Calculated properties

Crystal  Space group  Case  Method  Remark  Substitution energy [eV]
Ag2CuSbSe4  No. 121  silver-site lithium (Li_Ag), site fraction 1/8  AM05  doubtful: it includes the strain energy of another functional's geometry  -1.74
CdZn2S3  No. 44  cadmium-site indium (In_Cd), site fraction 1/5  PET-OMAD-S (machine-learned potential)  -  0.76